Calculated properties

According to PBEsol on rescaled r²SCAN geometries, cleavage through a sheet of Li on Rh sites in the (111) plane of Rh (space group Fm-3m) (4.0 Li per nm² or 1 per 4 primitive cells of the plane, neutral cell, cut between atomic planes 2.19 Å apart) (remark: the same calculation in r2SCAN missed its lab check; may be of another magnetic state) has a change in relaxed work of separation per Li atom (bulk-to-surface segregation energy, negative if embrittling) of -0.45 eV and a relative shift of the relaxed separation work from the pure-crystal value of -5.9 %.